Calculations on an added F atom (bonded to 1 Si at 1.60 Å; 0.4 Å into the amorphous Al2O3 from the interface) at a Si dangling bond (backed by two Si and one O) with added F (charge 0; 0.2 Å into the Si from the interface) in a stack of (001)Si/Al2O3 structure with r2SCAN ΔSCF on HSE06 geometries (remark: atoms' shifts narrowly missed their lab check; one small model of the interface) yield a F 1s peak position in binding energy (zero at the Si VBM, one-point experimental calibration) of 685.47 eV.
With hybrid DFT (HSE06), we obtain for carbon on the oxygen site with added hydrogen near the interface of a-Al2O3 on a-InGaZn4O7 (z = 0.3 Å into amorphous Al2O3, with z = 0 at interface 1) (remark: one site in one model; not checked against measurements) an energy required to remove the H atom to a free neutral atom at fixed defect charge +1 of 3.35 eV, an energy required to remove the H atom to a free neutral atom at fixed defect charge 0 of 2.45 eV and an energy required to remove the H atom to a free neutral atom at fixed defect charge -1 of 3.78 eV.
Calculations on a Zn atom (bonded to 4 O at 1.87 to 2.07 Å) in amorphous In-Ga-Zn oxide (In:Ga:Zn = 2:1:1) (defect-free, quenched sample 8) with LAK on r2SCAN geometries (remark: such values missed their lab check; a learned potential made the glass) yield a ⁶⁷Zn quadrupolar coupling constant C_Q of -30.4 MHz.
With PBEsol on r2SCAN geometries, we obtain for one impact of a neutral 25 eV F atom on free monolayer of h-BN (incident along the normal, aimed at a point 0.1 Å from the highest B atom, on a line that passes 0.10 Å from B at the top and 1.38 Å from N at the top, slab at 0 K, at the moment of the greatest force on the projectile) (remark: not checked against measurements; one trajectory, not a mean) a potential energy V (zero for the slab at rest with the projectile far away) of 13.35 eV.
Calculations on the dissociation of adsorbed CH2N into adsorbed HCN and H on the N-covered, Si-terminated Mo3Si(110) surface (11.8 N nm⁻²) (periodic surface cell of 1.35 square nanometres) with RPBE//rev-vdW-DF2 (remark: not checked against measurements; the surface itself rearranges; the layer rearranges into a higher form than its reference, and a lower one may exist; the layer has a lower arrangement that the search missed; may include a further rebuilding of the surface) yield an energy change of the surface reaction, each species adsorbed on its own of 0.21 eV.
Calculations on the aqueous cleavage of the Si-H bond of SiF3-H by OH⁻ with N(CH3)4⁺ (3 further explicit waters, etchant at 1 mol/L, its parts already together, associative path) with LC-ωPBE-D3(BJ)/SMD//B3LYP-D4 (remark: this method missed its lab check; another path, with a much lower barrier, may be taken instead) yield a Gibbs energy of activation at 25 °C taken as the largest increase from the reactants or any preceding minimum of 98.8 kJ mol⁻¹ and a decadic logarithm of the Eyring–Polanyi rate per bond in s⁻¹ at 25 °C with the pre-formed etchant complex at 1 mol dm⁻³ of -4.5.
Calculations on the reaction W-O + H2 → W-H + H-O of one molecule with one W-O bond in amorphous WO3 (at one 1.69 Å bond picked as typical, with the attacked W bonded to 5 O, and the leaving O to 1 W, at the transition state) with r2SCAN+rVV10 (remark: a learned potential made the glass; its cells are open ones, with large voids; reducing the cations instead may be far more favourable; the attacked bond doesn't fully break) yield a net charge on the attacked W by Bader partitioning of 2.97 e, a partial charge (Bader) on the leaving O of -0.93 e, a Bader charge of the molecule's attacking hydrogen of -0.38 e and a q_Bader(transferred H) of 0.46 e.
Calculations on a 6-atom Sn cluster on monolayer 1T-SnS2 (lowest heaped or upright form) with r2SCAN+rVV10 yield a shortest intracluster Sn–Sn distance of 2.97 Å, a closest contact with a surface S atom of 2.60 Å, a cluster charge by Bader (QTAIM) partitioning of 1.49 e, a sum of the Hirshfeld spin moments of the cluster atoms of 0.0 μB and a cluster–support adhesion energy, E_adh (gas-phase cluster fixed in the adsorbed geometry as reference, positive for binding) of 2.72 eV.
Calculations on Be on the Ga site neighboring S on the O site in beta-gallia (ground-state configuration in each charge state) with DFT (r2SCAN) (remark: not checked against measurements) yield a relaxation volume for q = +1, EF at the VBM of 1.5 Å^3, a relaxation volume at charge +1, Fermi level at the bottom of the conduction band of 8.7 Å^3, a gradient of formation energy against tensile biaxial strain, (001) plane, charge +1, p-type limit (EF at VBM) of 77 meV/% and a dE_f/dε (uniaxial stress ∥ [100], tensile ε > 0, q = +1, EF = E_VBM) of 69 meV/%.
With PBEsol on r2SCAN geometries, we obtain for Ga impurity in cubic titanium mononitride (space group Fm-3m) (rich limits from the elemental reference phases or the onset of spontaneous vacancy formation, neglecting secondary compound phases) (remark: the same calculation in r2SCAN missed its lab check) a Ti-rich equilibrium activation enthalpy of diffusion via V_N, with its most stable site as the zero of energy of 4.00 eV and an activation energy for N-vacancy-mediated diffusion at equilibrium under N-rich conditions, referenced to the most stable site of 11.62 eV.
Calculations on a surface O atom (bonded to Zr, and to Hf of the adsorbate; 0.7 Å above the adsorbate-free surface's top heavy atom; one of 2 alike) beside the adsorbed product of the step O-H* + O-HfCl3* → (O)2HfCl2* + HCl (earlier: HfCl4 binds at O-H and loses Cl as HCl) on hydroxylated monoclinic ZrO2(-111), with 4.5 bridging OH per nm² (coverage 0.75 per nm²) with r2SCAN ΔSCF on r2SCAN+rVV10 geometries (remark: its lab check passed, but had no case like this; the product may have lower forms) yield an O 1s core-level binding energy (CLBE, from the surface's pre-adsorption vacuum level, aligned to one measured peak) of 533.24 eV, an O 1s chemical shift referenced to the substrate's own O 1s line of -1.42 eV, an O 1s BE shift from the substrate line (initial-state part only) of -1.47 eV and an O 1s XPS shift due to final-state effects, measured from the substrate's own peak of 0.05 eV.
With ωB97M-V//ωB97X-D3(BJ), we obtain for the gas-phase ion-pair formation e⁻ + Zr(NMe2)3(SMe) → Zr(NMe2)3⁺ + SMe⁻ + e⁻ (remark: not checked against measurements) a thermochemical reaction threshold ΔE(0 K) of 7.22 eV.
With transition-state theory on r2SCAN+rVV10, we obtain for the reaction Ca-O + H2 → Ca-H + H-O of one molecule with one Ca-O bond in a-CaMgSi2O6 (one site picked for a low TS, d(Ca–O) = 2.31 Å, CN(attacked Ca) = 6 O, CN(leaving O) = 1 Si + 2 Ca, angles to the bond at O = 108°, 132°) (remark: not checked against measurements; a learned potential made the glass; other bonds change too; the search is unsure in glasses with a metal; the attacked bond doesn't fully break; no tunnelling or back reaction) a log10 of the reaction rate constant k in s⁻¹ at 400 °C, starting from the molecular precursor state beside the bond of 5.2, a log10 of the number of reactions per bond per second at 400 °C when equilibrated with the gas at 1 bar of -1.1, a log10 of the reaction rate constant k in s⁻¹ at 900 °C, starting from the molecular precursor state beside the bond of 8.1 and a log10 of the number of reactions per bond per second at 900 °C when equilibrated with the gas at 1 bar of 2.1.
With r2SCAN+rVV10, we obtain for Cl/Si0.5Ge0.5(100)-(2×1) (one Cl per dimer atom) + 13.1 O(ads) per nm² (in-plane supercell area: 1.23 nm2) (remark: a rebuilt layer, which a real surface needn't reach; from a provisional projection; one random arrangement of the alloy) a mean Si–Ge back-bond ICOHP on the unmodified surface (bonds that stay intact, surface Si later lifted and bonded to 3 added O) of -5.36 eV and an ICOHP_avg of retained Si–Ge back bonds following the modification step (lifted surface Si coordinated by 3 introduced O) of -5.73 eV.
With binary-encounter-Bethe (BEB) theory on G0W0 levels//ωB97X-D3(BJ), we obtain for gaseous RhCl(CO) (name: carbonylchlororhodium) (remark: not checked against measurements; a ground state's spin is unsure) a maximum of the total ionization cross section σ_ion(E) for electron collisions of 12.4 Å² and an electron energy at the peak of the ionisation cross section of 77 eV.
Calculations on TiF4/Si2H6 thermal ALD of Ti5Si3 (TiF4 dosed first) on Si/Ti-terminated Ti5Si3(0001) (doses: 10 Pa for 2 s then 100 Pa for 10 s, with 5 s purges) with a mean-field microkinetic model on r2SCAN+rVV10//rev-vdW-DF2 (worse than guessing on published processes) (remark: this model missed its lab check; some by-products' volatility is assumed; no growth of Ti5Si3; that may be false, as this functional puts deposition too far uphill; not yet steady) yield a net Si atom uptake per ALD cycle at 200 °C of 0.23 atoms/nm² and a net Ti atom uptake per ALD cycle at 200 °C of 0.12 atoms/nm².
With DFT (r2SCAN), we obtain for W substituted on the Cu sublattice at the Al-terminated θ-CuAl2(001) ‖ N-terminated WC-type TaN(0001) coincidence interface (substituting for Cu 2.5 Å from the interface plane, one solute atom per 1.08 nm², matched at 3:15 surface cells, rotated by 15°, TaN strained by 0.1% and -3.7%) (remark: not checked against measurements; an idealized interface, with no sites tried inside the TaN) a segregation energy relative to a substitutional site in bulk CuAl2 (negative = favorable segregation) of -0.66 eV.
With ωB97X-D3(BJ), we obtain for the activated complex through which TaHI4 and AlH3 exchange ligands in the gas phase to form TaH2I3 and AlH2I (singlet channel, step 2 out of 2) an imaginary-mode wavenumber (magnitude) of 44 1/cm, an internuclear distance R(Ta–Al) of the additional bond between the two reactant fragments of 3.22 Å, a Mayer bond order (MBO) of the additional Ta–Al bond linking the reactants of 0.18, an internuclear distance R(I–Al) of the additional bond between the two reactant fragments of 2.71 Å, a Mayer bond order (MBO) of the additional I–Al bond linking the reactants of 0.53 and a Σq_Hirshfeld (atoms of reactant 1) of 0.14 e.
With ωB97M-V/SMD//B3LYP-D4 with no outer waters, we obtain for the reaction [Pt(OH)4(H2O)2] + C2H8N2 ⇌ [Pt(C2H8N2)(OH)4] + 2 H2O in aqueous solution (ligand, in any protonation state: ethylenediamine) (remark: not checked against measurements, and ωB97M-V/SMD's mean absolute error on binding constants is 9.3 log units) a logarithm of the equilibrium constant (log_10 K) at 25 °C of 29.4 and a standard reaction free energy ΔG° at 25 °C of -167.8 kJ mol⁻¹.
With PBEsol ΔSCF on r2SCAN+rVV10 geometries, we obtain for an O atom (bonded to H and C; donating an H bond to O) of intact adsorbed hexafluoroacetylacetone (enol) on bare In0.5Ga0.5As(110) (coverage 0.69 per nm²) (remark: its lab check passed, but had no case like this; the alloy is an ordered stand-in) an O 1s core-level binding energy (CLBE, from the surface's pre-adsorption vacuum level, aligned to one measured peak) of 537.24 eV.
Calculations on the reaction Si-O + H2S → Si-SH + H-O of one molecule with one Si-O bond in amorphous SiOCN (hydrogen content 11 at.%, cell composition Si40O40N18C10H14) (in the transition-state structure for one 1.63 Å bond of the attacked SiO4 unit, selected for a low-energy TS, the leaving O bridging 2 Si at an angle of 156°) with r2SCAN+rVV10 (remark: the glass is a bond-switching model) yield an imaginary frequency ν‡ with the rest of the glass network frozen of 106 1/cm, a separation between the Si under attack and the departing O of 1.85 Å, a d(Si–S) between the attacked atom and the S from the molecule of 2.49 Å, a d(S_molecule–H_transferred) of 1.76 Å and a distance d(O–H) between the leaving and transferred atoms of 1.11 Å.
Calculations on polar o-HfO2 with 3.12% of the cations replaced by Be and 1.56% of the O sites left vacant as compensation (uniform cation-plane-crossing switching path through Pbcm (oxygen crosses), (111) film, ε_biax = -2%, one quasirandom Hf31BeO63 cell) with DFT-PBEsol (remark: not checked against measurements) yield a switching barrier Eb of 144.1 meV per formula unit, a reaction energy of polarization switching, E_final − E_initial, without dopant rearrangement of 9.4 meV per formula unit and a Ps along c (ΔP/2) of 68.0 μC cm⁻².
With rev-vdW-DF2, we obtain for an adlayer of atomic F on Rh(100) (1.16 nm² cell) a ΔEf per adsorbate at 0.9 nm^-2 vs. F2(g), mean of -2.85 eV, a ΔEf per adsorbate at 2.6 nm^-2 vs. F2(g), mean of -2.85 eV, a ΔEf per adsorbate at 5.2 nm^-2 vs. F2(g), mean of -2.82 eV, a ΔEf per adsorbate at 7.7 nm^-2 vs. F2(g), mean of -2.76 eV, a ΔEf per adsorbate at 10.3 nm^-2 vs. F2(g), mean of -2.66 eV and a ΔEf per adsorbate at 13.8 nm^-2 vs. F2(g), mean of -2.51 eV.
Calculations on R3m γ-InSe with 3.12% Zn_In (Zn concentration 5.3×10²⁰ cm⁻³) (bulk layered crystal, periodic array of neutral dopants, site beside 3 Se and 1 In (in its layer's lower half, along z), at the undoped r2SCAN+rVV10 lattice, site symmetry 3m) with r2SCAN+rVV10 (remark: not checked against measurements; another form is close in energy, and other methods may prefer it) yield a mean nearest-neighbour distance of zinc of 2.518 Å, a shortest nearest-neighbour bond length at the zinc atom of 2.475 Å, a largest distance from Zn to a nearest neighbor of 2.649 Å, a Zn off-center displacement of 0.16 Å, an avg. NN bond length of the replaced host atom (undoped) of 2.680 Å and a mean linear strain ε_lin if the fixed-cell constraint were released of -0.344 %.